SrCa2Au3 (P4/mmm) by r2SCAN meta-GGA → D(E_F) with spin-orbit interaction 0.64 per eV per atom
C14H16O3 (P2_1/m, monoclinic) by r2SCAN+rVV10 shifted to the HSE06 gap → refractive index along the b axis at 589 nm 1.56, 589 nm index of refraction with vibration direction approximately normal to (100) 1.82, n(589 nm) at 10° from c 2.43
TiCu2Zn (P4/mmm) by r2SCAN meta-GGA → ħω_p 6.39 eV, RMS Fermi velocity 6.29 ×10⁵ m/s, resistivity–mean free path product (ρλ) 8.06 ×10⁻¹⁶ Ω m², ω_p,min 5.63 eV, largest principal plasma frequency 6.74 eV, best-axis ρλ 7.40 ×10⁻¹⁶ Ω m²
RbMnAlTe3 (Cmcm) by r2SCAN+rVV10 → density of states effective mass for electrons 0.61 m₀, effective density of states in the conduction band at 300 K 1.2e+19 per cm³, gap to the next-higher conduction band in the same spin channel 0.34 eV, valence-band hole effective mass 0.64 m₀, m_h* (DOS) 2.1 m₀, 300 K effective density of valence-band states N_V 7.8e+19 per cm³
MgFe2O5 (Cmcm, orthorhombic) by r2SCAN+U → CBM effective mass 2.00 m₀
NaCa2PuF8 (I4/mmm, tetragonal) by r2SCAN shifted to the HSE06 gap → ordinary index n_o at 589 nm (E ⊥ c) 1.49, refractive index along the c axis at 589 nm 1.50
Sr2AgAu4Al3 (P-4m2, tetragonal) by r2SCAN meta-GGA (remark: metallic, and in good metals electrons carry most of the heat) → bulk-to-shear modulus ratio 4.66, longitudinal wave speed c_L 3.38 km/s, shear-wave speed c_s 1.38 km/s, mean sound speed 1.56 km/s, Θ_D 167 K, amorphous limit of the lattice thermal conductivity 0.44 W/mK
C2H8N4O3 (P2_1/c, monoclinic) by r2SCAN+rVV10 → electron m* at 5° relative to [101] 2.2 m₀, effective mass of electrons along the crystallographic b axis 3.1 m₀, electron m* at 16° relative to [10−1] 8.0 m₀